Computed values

At the DFT-LDA level, CoPt₃Si₄ (Pm, #6) (+4.5% shear strain between [010] and [001]) shows a DOS within ~0.2 eV of EF of 0.270 states/eV per atom.
At the DFT-LDA level, NiClBr (R3m, #160) (remark: doubtful: it includes the strain energy of another functional's geometry) shows a ΔHf of -0.64 eV per atom.
According to HSE06 hybrid DFT, ScLuO₃ (P3m1, #156) (+2.4% biaxial strain in the (0001) plane) has a calculated electronic band gap of 5.35 eV.
According to optB88-vdW, Ba₂ZrHfO₆ (P4/mmm, #123) has a calculated electronic band gap of 3.19 eV.